Computed values

CsSc2Te2 (I4/mmm) / r2SCAN / bulk modulus 26 GPa
CsLa2PS2 (R-3m) / r²SCAN+rVV10 / bulk modulus 50 GPa